DFT results

rhombohedral calcium titanium tin oxide (Ca₂TiSnO₆) [R3, rhombohedral] by r²SCAN+rVV10 -> excess enthalpy over a mechanical mixture of R3̄ CaTiO₃ and R3̄ CaSnO₃ 25.23 meV/atom